Compound  Space group  Case  Theory  Result
CrGa₂As₂ (chromium gallium arsenide)  Ibam  on the lattice of CrGa2Sb2  DFT-r2SCAN  calculated band gap 0.00 eV
NpI₃ (neptunium(III) iodide)  -  nanosheet  EV93  net moment 1.00 μB per atom